Cu (111), bare, RuO4 adsorbed on a full inhibitor layer of benzenethiol (bound by PhSH → C6H5S* + ½ H2; 5.4 per nm²), less one molecule per cell,, 1.48 nm² surface unit cell / r2SCAN+rVV10 (remark: it binds more strongly between the inhibitors; the adsorbed precursor is ionized, so this holds only at about one per cell) / minimum Ru(molecule)–H(inhibitor) distance: 3.03 angstrom / vertical distance of the precursor's Ru above the undisturbed layer's highest heavy atom: 2.2 angstrom / net Bader charge of the adsorbed molecule: -0.53 e
o-hafnium dioxide in #29, iridium atom occupying a hafnium lattice site (IrHf) / r2SCAN (remark: the spin is unsure) / local magnetic moment on the Ir atom in charge state +2, within its PAW sphere: 1.53 μ_B / local magnetic moment on the Ir atom in charge state 0, within its PAW sphere: 0.70 μ_B
P at the Rh(111)/N-terminated wurtzite AlN(000-1) coincidence interface, Γ = 1/0.75 atoms/nm², 4:3 interface supercell, twisted by 30°, AlN lattice strained -0.1% and -0.1% / RPBE (remark: not checked against measurements; an idealized interface, with no sites tried inside the AlN) / E_seg,min (from a bulk Rh substitutional site, negative if bound): -1.64 eV
reaction Mo(N(CH3)2)3(NH)* → Mo(HN(CH3)2)(N(CH3)2)2N* on Mo/N-terminated β-Mo2N(001) / harmonic transition-state theory on r2SCAN+rVV10//rev-vdW-DF2 (remark: the same calculation in rev-vdW-DF2 missed its lab check on barriers) / log10 k_fwd (s⁻¹) at 200 °C: -0.9 / log10 k_fwd (s⁻¹) at 300 °C: 1.5 / log10 k_fwd (s⁻¹) at 400 °C: 3.2 / common logarithm of the rate constant of the back reaction in s⁻¹ at 300 °C: 3.1
Si in Fd-3m, interstitial Fe at the perfect 60° dislocation, Burgers vector 1/2⟨110⟩, line along ⟨110⟩, glide plane (111), core structure: glide set, with a 5/7 ring and its core atoms paired along the line, one defect per 15.4 Å of line / r2SCAN (remark: an electronic state is unsure) / d_min(Fe–X) in bulk, X = any neighboring atom, charge state +1: 2.41 angstrom / Löwdin charge of Fe in the bulk, charge state +1: 0.77 e / m_Hirshfeld(Fe) in the bulk, q = +1: 2.46 μ_B
Br_Sc in Al3Sc(111) (Al/Sc-terminated, site depth 4.9 Å), bromine relaxes away from the ideal site / rev-vdW-DF2 / signed vertical distance of Br above the clean slab's top atoms: -4.26 angstrom / off-centre displacement of the bromine atom: 0.93 angstrom / minimum Br–Al interatomic distance: 2.55 angstrom / minimum Br–Sc interatomic distance: 3.04 angstrom / Br Bader charge: -1.20 e / largest host-lattice atomic displacement u_max: 0.40 angstrom
β-Si3N4(0001) surface with 6.0 NH2 and 6.0 NH groups per nm², Al atom (in CH5AlN; bonded to N and C, and to 3 N of the surface) of the adsorbed product of the step N-AlMe2* + NH3 → N-AlMe(NH2)* + CH4 (earlier: AlMe3 monomer binds at N-H and loses Me as CH4), surface coverage 0.67 nm⁻² / HSE06 ΔSCF on r2SCAN+rVV10 geometries (remark: its lab check passed, but had no case like this; its calibration, in a metal, may not carry over; the product may have lower forms) / Al 2p3/2 BE (vs. E_vac of the adsorbate-free surface, one-point calibration to experiment): 76.98 eV
Ru in P63/mmc, in tension along [2-1-10], other stresses relaxed / r2SCAN / energy relative to the unstrained structure at 1% tensile strain: 2.0 meV atom⁻¹ / energy relative to the unstrained structure at 2.5% tensile strain: 12.2 meV atom⁻¹ / energy relative to the unstrained structure at 5% tensile strain: 45.4 meV atom⁻¹ / energy relative to the unstrained structure at 7.5% tensile strain: 93.6 meV atom⁻¹ / energy relative to the unstrained structure at 10% tensile strain: 151.1 meV atom⁻¹ / energy relative to the unstrained structure at 12.5% tensile strain: 212.2 meV atom⁻¹
gaseous AuMe(PH3), name: methyl(phosphine)gold / CCSD(T)//ωB97X-D3(BJ) (remark: not checked against measurements) / IE_v: 8.84 eV / adiabatic ionization energy: 8.47 eV
Pca2₁ Hf0.5Zr0.5O2 with 3.12% Te on the cation sites, all stresses relaxed to zero, one SQS model Zr16Hf15TeO64, homogeneous (not domain-wall) switching with polar and spacer layers swapped / PBEsol (remark: not checked against measurements) / E_reversed − E_initial (dopants fixed in place): 0.1 meV per formula unit / Ps along c (ΔP/2): 52.5 μC/cm2
formation of Al(CH3)2 and CH3Cl from Al(CH3)2Cl and CH3 via gas-phase abstraction / transition-state theory with Eckart tunneling on ωB97M-V//ωB97X-D3(BJ) / log₁₀ reaction probability per collision (100 °C, high-pressure limit): -26.3 / log₁₀ reaction probability per collision (200 °C, high-pressure limit): -21.6 / log₁₀ reaction probability per collision (300 °C, high-pressure limit): -18.5 / log₁₀ reaction probability per collision (400 °C, high-pressure limit): -16.3
vacuum-separated ZrO2 (001) slab containing 3 cation planes and constructed from the non-centrosymmetric orthorhombic structure (space group Pca2_1), polarized along c, with OH⁻ and H⁺ bound to the positive and negative surfaces respectively, each at a coverage of 1 per 27 Å² / HSE06 on r2SCAN+rVV10 geometries (remark: not checked against measurements) / specific surface energy (mean of both faces, relative to the crystal and free H2O at 0 K): 1.2 J m⁻² / E_form from bulk monoclinic P21/c and free molecular H2O at 0 K: 705.2 meV per cation / energy of the parent bulk crystal relative to the bulk monoclinic (P21/c) phase: 62.7 meV per cation
theta-Al2O3 (001) slab model (space group C2/m, 6 cation layers, no substrate), hkl for a 11.8 × 2.9 × 5.6 Å cell, ε_biax = +2%, bare / one-shot HSE06 on r2SCAN+rVV10 orbitals and geometries (remark: this method missed its lab check; the k-mesh can miss a band edge) / IE from the bulk valence band edge (two-face mean): 10.56 eV
amorphous InGaZnO4 (cooled at 270 K/ps), O atom (bonded to 3 In and 1 Ga; 2.97 Å from the defect) at interstitial H (charge -1; as a hydroxyl; nearest metals Ga at 2.5 Å, Ga at 2.6 Å, Zn at 2.6 Å, In at 2.7 Å and Ga at 2.8 Å) / HSE06 on r2SCAN geometries (remark: such values missed their lab check; a learned potential made the glass; it may ionize in a larger cell; metals trap two of the electrons, and in HSE06 such forms are almost never as stable as charge +1; includes a lasting rearrangement of the glass) / ¹⁷O QCC (C_Q): -3.39 MHz
gas-phase ion-pair formation e⁻ + SiMe2F → SiMe2⁺ + F⁻ + e⁻ / r2SCAN-D4//ωB97X-D3(BJ) (remark: not checked against measurements) / reaction threshold energy from thermochemistry at 0 K: 9.97 eV
bare TiN(100), reaction [C4H4N]* + Ru(tmm)(CO)3 → [C4H4N]Ru(tmm)(CO)2* + CO (Ru(tmm)(CO)3 = tricarbonyl(trimethylenemethane)ruthenium) at a full inhibitor layer of pyrrole (bound by pyrrole → C4H4N* + ½ H2; 3.9 per nm²), less one molecule per cell,, 1.78 nm² cell / optB88-vdW//r2SCAN+rVV10 (remark: not checked against measurements) / reaction energy with the products still adsorbed, referenced to the separated reactants: 0.28 eV / energy of the separated products relative to the separated reactants: -0.07 eV